First-principles data

* a single Ru adatom on Cu(111) with Pb in a quarter of its top layer: r2SCAN+rVV10 (remark: this method missed its lab check on metal adatoms; functionals disagree on its spin; the added element's arrangement is assumed; one such structure, met by chance) atomic adsorption energy with respect to the isolated atom, once incorporated into or reconstructing the surface -5.353 eV